Calculated properties

Crystal & System & Theory & Remark & v$_L$ along c at constant D [km s⁻¹] \\
\hline
wurtzite GaN with Zn on 16.7% of the cation sites and Si on 16.7% of the cation sites & (0001) film at 0% biaxial strain, one quasi-random Ga32Zn8Si8N48 cell & LDA & not checked against measurements & 8.34 \\
wurtzite Al$_{0.67}$Sc$_{0.33}$N in which Ca replaces 2.08% of the cations and O replaces 2.08% of the anions & σ = 0, single SQS configuration, Al$_{31}$Sc$_{16}$CaN$_{47}$O & HSE06 & - & 8.71 \\
AlN (wurtzite), Li content 2.08% and Si content 4.17% of cation sites & σ = 0, single SQS configuration, Al$_{45}$Si$_2$LiN$_{48}$ & r²SCAN+rVV10 & - & 11.11 \\
wurtzite AlN with Sr on 8.33% of the cation sites and Hf on 8.33% of the cation sites & stress-free, one quasi-random Al40Sr4Hf4N48 cell & PBEsol & - & 8.33 \\